{"compound": "ordered Ba₀.₂Sr₀.₈O", "space_group": "Immm, no. 71", "system": "neutral O monovacancy (V_O) (site 3 of 3), 30-atom supercell, referenced to the pure elements", "method": "PBEsol+D3(BJ)", "remark": "doubtful: it includes the strain energy of another functional's geometry", "formation enthalpy [eV]": 7.08}